DFT results

Compound & Symmetry & System & Functional & Remark & Result \\
\hline
Cd4ZnS3Se2 & R3m & - & GGA-PBEsol & - & lowest q = 0 optical phonon frequency ν$_{opt}$ (minus sign if imaginary) 26.03 cm⁻¹ \\
MgCd$_{2}$Zn$_{2}$Se$_{5}$ & I$\bar{4}$m2 & - & optB88-vdW & - & effective mass of electrons 0.09 m₀ \\
SrCaCdGa & F$\bar{4}$3m & - & SevenNet-0 (machine-learned potential) & - & bulk modulus B$_{0}$ 30 GPa \\
Hf2TiCN2 & Imm2 & - & r²SCAN & - & ΔE$_{f}$ -1.67 eV atom⁻¹ \\
TaTiMoP$_{3}$ & R3 & - & GGA-PBEsol & - & lowest q = 0 optical phonon frequency ν$_{opt}$ (minus sign if imaginary) 171.9 cm⁻¹ \\
L21 MnPd$_{2}$In & - & - & HSE & - & magnetic moment per atom 1.18 μ_B/atom \\
In$_{5}$Ga$_{2}$As$_{7}$ & I$\bar{4}$m2 & - & DFT-LDA & doubtful: it includes the strain energy of another functional's geometry & ΔE$_{f}$ -0.21 eV atom⁻¹ \\
ZrMoN & Pmn2$_{1}$ & - & HISS & - & electronic DOS in a window of about ±0.2 eV centered on the Fermi energy 0.429 states/eV per atom \\
HfZrTi$_{2}$N$_{2}$ & Pm & - & GGA-PBEsol & - & electronic DOS in a window of about ±0.2 eV centered on the Fermi energy 0.478 states/eV per atom; arithmetic mean of the Voigt and Reuss shear moduli 102.4 GPa; isotropic Young's modulus in the Voigt–Reuss–Hill (VRH) scheme 262.5 GPa; direction-averaged Drude plasma frequency 3.676 eV; product of resistivity and electron mean free path, averaged over directions 14.18 10⁻¹⁶ Ω m²; Poisson's ratio (Hill) 0.282 \\
Li4Se3S & P3m1 & +5.4% shear strain between [0001] and [11-20] & HSE & - & lowest q = 0 optical phonon frequency ν$_{opt}$ (minus sign if imaginary) 12.45 cm⁻¹ \\
Ta$_{2}$P$_{3}$ & P$\bar{6}$m2 & - & r²SCAN & - & average volume per atom 16.9 A^3/atom \\
LaAgZn$_{2}$ & R3m & - & GGA-PBEsol & without LO-TO splitting & highest Γ-point phonon frequency 180 cm⁻¹ \\
TaCu$_{2}$ & P6$_{3}$/mmc & - & r²SCAN & - & crystal density 12.36 g/cm3; mean nearest-neighbor separation 2.516 Å; a-axis length 4.296 Å; unit-cell edge length c 5.178 Å; average first-shell bond length around the Cu site 2.726 Å \\
CaYIr3Rh & R3m & - & r²SCAN & - & electronic DOS in a window of about ±0.4 eV centered on the Fermi energy 0.726 states/eV per atom; highest Γ-point phonon frequency of the simulation cell 233.5 cm⁻¹; CaYIr$_{4}$–CaYRh$_{4}$ mixing energy (F$\bar{4}$3m endmembers as reference) -8.568 meV per atom \\
Ta$_{2}$CrFe & Fm$\bar{3}$m & biaxial ε$_{∥}$ = +1%, (001) plane & GGA-PBEsol & - & calculated band gap 0.00 eV \\
monoclinic Ba$_{2}$BiTaO$_{6}$ & - & - & GGA-PBEsol & without LO-TO splitting & highest Γ-point phonon frequency 759 cm⁻¹ \\
ScSb (scandium antimonide) & P6$_{3}$/mmc & - & HSEsol & - & electronic DOS in a window of about ±0.2 eV centered on the Fermi energy 0.152 states/eV per atom; mean Fermi speed 5.781 10⁵ m/s \\
PdAu$_{2}$Sn$_{4}$ & R$\bar{3}$m & - & BEEF-vdW & - & ΔE$_{f}$ -0.19 eV atom⁻¹ \\
CaZnGa$_{2}$Al & I$\bar{4}$m2 & - & HISS & - & electronic DOS in a window of about ±0.2 eV centered on the Fermi energy 0.162 states/eV per atom; arithmetic mean of the Voigt and Reuss shear moduli 57.12 GPa; isotropic Young's modulus in the Voigt–Reuss–Hill (VRH) scheme 133.2 GPa; elastic constant C$_{11}$ 138.8 GPa; elastic constant C$_{12}$ 23.70 GPa; elastic constant C$_{13}$ 26.05 GPa \\
Na$_{3}$HF$_{2}$ & P$\bar{3}$m1 & - & HSE & - & calculated band gap 4.81 eV \\
ZnPI & Cmcm & - & r2SCAN+D3(BJ) & - & electronic DOS in a window of about ±0.2 eV centered on the Fermi energy 0.171 states/eV per atom \\
Cu$_{4}$SnBi & F$\bar{4}$3m & - & GGA-PBEsol & without LO-TO splitting & highest Γ-point phonon frequency 238 cm⁻¹ \\
Si$_{3}$GeSn$_{2}$ & I$\bar{4}$m2 & - & PET-OMAD-S (machine-learned potential) & - & average volume per atom 24.9 A^3/atom \\
Be2CdHgTe4 & I-4 & - & PET-OMat-S+D3(BJ) (machine-learned potential) & - & bulk modulus B$_{0}$ 50 GPa \\